DFT results

DFT-PBEsol run on LaPd2Ga in R-3m, (11-20) surface, 4.4 Å film finished: surface energy = 1.21 J/m2
DFT (LDA) run on tetragonal MgNiIn₅ in #123, point defect V_Mg⁰, supercell of 28 atoms finished: density of states within about 0.4 eV of the Fermi level = 0.445 states/eV per atom
DFT-r2SCAN run on (100) orthorhombic BaH₂TeO₂F₄ surface in #31, 8.2 Å thick film finished: surface energy = 0.22 J/m2
DFT-r2SCAN run on orthorhombic CaMgSn in #62, point defect Cd_Mg, dopant: Cd, 25% finished: lattice constant a = 7.858 Å, lattice constant b = 4.693 Å, lattice constant c = 8.731 Å, mean distance from the doped site to its 4 nearest neighbours = 2.963 Å, change in volume per atom = -0.363 %